Computed values

| Formula | System | Theory | Remark | Result |
|---|---|---|---|---|
| reaction acac* → CH3C(CH)O* + CH3CO* on Ni/Si-terminated NiSi(111) | acac: acetylacetonate | r2SCAN+rVV10//rev-vdW-DF2 | the same calculation in rev-vdW-DF2 missed its lab check; the barrier may be too low, as DFT didn't follow the whole path | activation energy (E_a) relative to the adsorbed reactant state 0.79 eV |
| reaction RhCp(CO)2* → RhCp(CO)* + CO* on Rh(111) precovered with 1.9 (Cp) per nm² | 1.57 nm² cell | RPBE//rev-vdW-DF2 | - | activation energy (E_a) relative to the adsorbed reactant state 0.07 eV; TS energy vs. gas-phase reactant -0.86 eV; transition-state destabilization relative to the clean surface, both energies referenced to the gas (positive = less stable) 0.52 eV |
| the reaction Mo((CH3)3CN)2(N(CH3)2)2* → Mo((CH3)3CN)2(N(CH3)2)* + N(CH3)2* on Mo(110) precovered with 9.1 O per nm² | 1.75 nm² cell | r2SCAN+rVV10//rev-vdW-DF2 | the same calculation in rev-vdW-DF2 missed its lab check on clean surfaces' barriers; the layer rearranges into a higher form than its reference, and a lower one may exist; the saddle has no imaginary mode on a rigid slab | activation energy (E_a) relative to the adsorbed reactant state 0.33 eV |
| surface reaction CH3CH2CH3(ads) → CH3CH2CH2(ads) + H(ads) on ScSi(010) with mixed Sc/Si termination (c < a < b) | - | optB88-vdW//rev-vdW-DF2 | the same calculation in rev-vdW-DF2 missed its lab check; the program warned about an electronic state | activation energy (E_a) relative to the adsorbed reactant state 1.21 eV; TS energy vs. gas-phase reactant 0.64 eV |
| the reaction AlH2(N(CH3)3)* → AlH2* + N(CH3)3* on Al/Rh-terminated RhAl(110) | - | r2SCAN+rVV10//rev-vdW-DF2 | the same calculation in rev-vdW-DF2 missed its lab check | activation energy (E_a) relative to the adsorbed reactant state 0.90 eV |
| C2H4(a) → CH2CH(a) + H(a) on the Ir(111) facet | - | r2SCAN+rVV10//rev-vdW-DF2 | the same calculation in rev-vdW-DF2 missed its lab check | activation energy (E_a) relative to the adsorbed reactant state 0.20 eV; TS energy vs. gas-phase reactant -1.40 eV |
| the reaction CHCHNH2* → CHCHNH* + H* on Si-terminated NiSi2(111) | - | rev-vdW-DF2 | this method missed its lab check | activation energy (E_a) relative to the adsorbed reactant state 0.75 eV |
| the reaction CH3CH2CH3* → CH3CH2CH2* + H* on Si-terminated C49-TiSi2(021) (axes a < c < b) | - | RPBE//rev-vdW-DF2 | the reactant is unbound in this method, so this means little | activation energy (E_a) relative to the adsorbed reactant state 1.76 eV |
| the reaction Mo(NH2)I2* → MoI2* + NH2* on Mo/N-terminated β-Mo2N(001) | - | r2SCAN+rVV10//rev-vdW-DF2 | the same calculation in rev-vdW-DF2 missed its lab check; the program warned about an electronic state; the barrier may be far too high, as the path may not begin at the reactant's lowest pose | activation energy (E_a) relative to the adsorbed reactant state 0.86 eV |
| splitting of surface-bound SiHCl2 into surface-bound SiHCl and one chlorine adatom on the molybdenum/silicon-terminated (110) face of tetragonal MoSi2 | - | optB88-vdW//rev-vdW-DF2 | the same calculation in rev-vdW-DF2 missed its lab check | activation energy (E_a) relative to the adsorbed reactant state 0.09 eV |
| surface decomposition of CH3CH2CH2CH2* to CH3CH2CH2CH* + H* on the Al termination of θ-CuAl2(001) | - | RPBE//rev-vdW-DF2 | - | activation energy (E_a) relative to the adsorbed reactant state 1.55 eV |
| fragmentation of Ti(N(CH3)2)Cl2 into TiCl2 and N(CH3)2 (all adsorbed) on the aluminum-terminated (110) facet of Al3Ti | - | optB88-vdW//rev-vdW-DF2 | the same calculation in rev-vdW-DF2 missed its lab check | activation energy (E_a) relative to the adsorbed reactant state 0.91 eV |
| SiH2F* → SiHF* + H* on the Si-terminated CoSi2(111) surface | - | optB88-vdW//rev-vdW-DF2 | the same calculation in rev-vdW-DF2 missed its lab check | activation energy (E_a) relative to the adsorbed reactant state 0.24 eV |
| SiHCl(a) → SiH(a) + Cl(a) on the Si-terminated (112) face of the tetragonal polymorph of WSi2 | - | optB88-vdW//rev-vdW-DF2 | the same calculation in rev-vdW-DF2 missed its lab check | activation energy (E_a) relative to the adsorbed reactant state 0.27 eV |
| the reaction SiCl2I* → SiClI* + Cl* on Si-terminated PtSi(011) (axes b < a < c) | - | r2SCAN+rVV10//rev-vdW-DF2 | the same calculation in rev-vdW-DF2 missed its lab check | activation energy (E_a) relative to the adsorbed reactant state 0.45 eV |
| splitting of CH3CCHC(CH3)O* into CH3C(CH)O* + CH3C* on the mixed aluminum/cobalt-terminated CoAl(110) surface | - | RPBE//rev-vdW-DF2 | - | activation energy (E_a) relative to the adsorbed reactant state 0.36 eV |
| RuH(PF3)(a) → Ru(PF3)(a) + H(a) on the Ru(0001) facet | - | r2SCAN+rVV10//rev-vdW-DF2 | the same calculation in rev-vdW-DF2 missed its lab check; a bond is so stretched that an adsorbate may be little more than its pieces; a ligand is bound by another atom than usual | activation energy (E_a) relative to the adsorbed reactant state 0.19 eV |
| the reaction AlHI* → AlH* + I* on Al/Sc-terminated Al3Sc(111) | - | rev-vdW-DF2 | this method missed its lab check | activation energy (E_a) relative to the adsorbed reactant state 0.09 eV |
| CoH(PF3)3* → Co(PF3)3* + H* on Co/Si-terminated CoSi(100) | - | RPBE//rev-vdW-DF2 | - | activation energy (E_a) relative to the adsorbed reactant state 0.31 eV |
| H loss from CH3NCH2* to give CH3NCH* and H* on the N-terminated (10-11) facet of epsilon-TaN | - | rev-vdW-DF2 | this method missed its lab check | activation energy (E_a) relative to the adsorbed reactant state 0.47 eV; TS energy vs. gas-phase reactant -2.78 eV |
| scission of surface-bound CH3CH into surface-bound CH3 and CH on Co(0001) | - | RPBE//rev-vdW-DF2 | - | activation energy (E_a) relative to the adsorbed reactant state 1.10 eV |
| scission of CH3C(C)O* into CH3CC* and O* on Si-terminated MnP-type RhSi(011) (cell axes ordered b < a < c) | - | RPBE//rev-vdW-DF2 | - | activation energy (E_a) relative to the adsorbed reactant state 1.46 eV |
| NbI2* → NbI* + I* on the Si-terminated NbSi2(10-12) surface | - | RPBE//rev-vdW-DF2 | the surface itself rearranges; the top lies below the separated reactants or products | activation energy (E_a) relative to the adsorbed reactant state -0.06 eV |
| splitting of CH3C(CH)CH* into CH3CCH* + CH* on the mixed aluminum/iridium-terminated IrAl(110) surface | - | rev-vdW-DF2 | this method missed its lab check | activation energy (E_a) relative to the adsorbed reactant state 1.25 eV |
| reaction NH3* → NH2* + H* on Si-terminated ZrSi2(021) (axes c < a < b) | - | rev-vdW-DF2 | this method missed its lab check | activation energy (E_a) relative to the adsorbed reactant state 0.84 eV; TS energy vs. gas-phase reactant -0.12 eV |
| elementary step Ni(CH2CHCH)* + * → Ni* + CH2CHCH* on Ni(111) | - | r2SCAN+rVV10//rev-vdW-DF2 | the same calculation in rev-vdW-DF2 missed its lab check | activation energy (E_a) relative to the adsorbed reactant state 0.27 eV |
| reaction Ru(acac)(CO)2* → Ru(acac)(CO)* + CO* on Al-terminated RuAl(100) | acac: acetylacetonate | r2SCAN+rVV10//rev-vdW-DF2 | the same calculation in rev-vdW-DF2 missed its lab check | activation energy (E_a) relative to the adsorbed reactant state 1.83 eV |
| reaction Ti(N(CH3)2)3* → Ti(N(CH3)2)2* + N(CH3)2* on N/Ti-terminated TiN(100) | - | optB88-vdW//rev-vdW-DF2 | the same calculation in rev-vdW-DF2 missed its lab check | activation energy (E_a) relative to the adsorbed reactant state 1.57 eV |
| *SiCl2OH → *SiCl2 + *OH on the Si-terminated (110) facet of Mo3Si | - | r2SCAN+rVV10//rev-vdW-DF2 | the same calculation in rev-vdW-DF2 missed its lab check | activation energy (E_a) relative to the adsorbed reactant state 0.64 eV |
| N(CH3)2* → CH3NCH2* + H* on the Al-terminated Al3Ta(110) surface | - | RPBE//rev-vdW-DF2 | - | activation energy (E_a) relative to the adsorbed reactant state 1.33 eV |
| bond cleavage in O2* to give 2 O* at the IrSi(011) surface terminated by Si atoms (Miller indices for b < a < c) | - | r2SCAN+rVV10//rev-vdW-DF2 | the same calculation in rev-vdW-DF2 missed its lab check; it probably has a faster way to split | activation energy (E_a) relative to the adsorbed reactant state 0.05 eV; TS energy vs. gas-phase reactant -2.11 eV |